kremersite ((NH4)2FeCl5·H2O) by r2SCAN+U+rVV10 => nearest neighbours (H–O) 0.97 Å, nearest neighbours (N–H) 1.03 Å, nearest neighbours (Fe–O) 2.10 Å, nearest neighbours (H–Cl) 2.20 Å, nearest neighbours (Fe–Cl) 2.31 Å
Cu2Au5Si (copper gold silicide) (Cmcm) by r²SCAN => nearest neighbours (Cu–Si) 2.43 Å, nearest neighbours (Au–Si) 2.44 Å, nearest neighbours (Cu–Au) 2.72 Å
Ca-Pd-Zn-Ga compound Ca2Pd3ZnGa4 (P-4m2) by r²SCAN => nearest neighbours (Pd–Ga) 2.48 Å, nearest neighbours (Zn–Ga) 2.53 Å, nearest neighbours (Ca–Ga) 3.26 Å
Rb3TbHo2O6 (rubidium terbium holmium oxide) (C2/m) by r²SCAN => nearest neighbours (Ho–O) 2.30 Å, nearest neighbours (Tb–O) 2.32 Å, nearest neighbours (Rb–O) 2.90 Å
Ag3AmS3 (silver americium sulfide) (R-3) by r²SCAN => nearest neighbours (Ag–S) 2.58 Å, nearest neighbours (Am–S) 2.82 Å
Mg-Pd-Cu compound MgPdCu4 (F-43m) by r²SCAN => nearest neighbours (Cu–Cu) 2.41 Å, nearest neighbours (Mg–Cu) 2.82 Å, nearest neighbours (Pd–Cu) 2.82 Å
ZnPaCl6 (C2/m) by r2SCAN+rVV10 => nearest neighbours (Zn–Cl) 2.45 Å, nearest neighbours (Pa–Cl) 2.62 Å
Ru-Rh-Pt compound RuRh9Pt2 (P4/mmm) by r²SCAN => nearest neighbours (Rh–Rh) 2.67 Å, nearest neighbours (Ru–Rh) 2.67 Å, nearest neighbours (Rh–Pt) 2.70 Å